Computed values

PET-MAD-S 1.6 (machine-learned potential) run on cubic BaTiO3 [Pm-3m, #221], -2.4% biaxial strain in the (001) plane, other dimensions held finished: energy relative to the unstrained cell = 19.98 meV/atom, mean in-plane stress, positive in tension = -11.15 GPa
hybrid DFT (HSE06) run on Ti2Rh2Co2ZnAl [P-4m2, #115] finished: density of states within about 0.4 eV of the Fermi level = 0.433 states/eV per atom